DFT results

formula	system	functional	nearest Rh neighbour distance from the Cr solute [Å]	net atomic charge of the Cr solute (Bader) [e]	μ_Hirshfeld(Cr solute) [μB]	Voronoi volume of the Cr solute [Å^3]
Cr-doped Rh Σ5 (310)[001] symmetric tilt grain boundary (fcc)	site of lowest segregation energy, one solute atom per 0.91 nm²	r2SCAN	2.59	1.03	2.40	13.4